Calculated properties

| Formula | System | Method | Remark | Result |
|---|---|---|---|---|
| 2×1-reconstructed Si(001) with rebonded SB steps, otherwise H-terminated | reaction Al(CH3)3(g) → Al(CH3)2* + CH3* (dissociative adsorption) at two neighbouring rebonded atoms at a step's foot (bare Si and bare Si), surface cell area 4.73 nm² | r2SCAN+rVV10 | not checked against measurements | energy of adsorption before reaction, with negative values for bound states -0.85 eV; reaction energy from separated reactants to product -2.78 eV |
| amorphous SiO$_2$ with an OH coverage of 4.1 nm⁻² | etch step (*O)3SiF + H2O(g) → (*O)2SiF(OH) + *OH (H2O breaking the Si-O back bond), Si site, starting bonds (Å): F 1.58, O 1.60, O 1.61, O 1.64, cell 1.45 nm² | ωB97M-V//r2SCAN+rVV10 with a CCSD(T) cluster correction | not checked against measurements; one patch of a glass that a learned potential made; one site of one small amorphous model; the reference surface relaxed to a lower form; the surface is metastable, as it has a lower form | energy of adsorption before the reaction step (negative if bound) -0.61 eV; reaction energy relative to the separated reactants -1.26 eV |